Simulation summary

r²SCAN predicts that La2MnNi4Ge3 [P-4m2] has a formation energy of -0.6 eV atom⁻¹.
r²SCAN gives Au6GaGe [P-1] a formation energy of 0.0 eV atom⁻¹.
r²SCAN gives Ca2AgGe [Fm-3m] a formation energy of -0.5 eV atom⁻¹.
r²SCAN predicts that Ca2Ag4InSn3 [P-4m2] has a formation energy of -0.3 eV atom⁻¹.
r²SCAN predicts that Sc5Ga4 [C2/m] has a formation energy of -0.6 eV atom⁻¹.
r²SCAN gives Ca2Ag3AlSn4 [P-4m2] a formation energy of -0.3 eV atom⁻¹.
r2SCAN+rVV10 predicts that Rb2As2Se3S [P1] has a formation energy of -0.7 eV atom⁻¹.
r2SCAN+U predicts that BaCo2Sn4O11 [C2/c] has a formation energy of -2.0 eV atom⁻¹.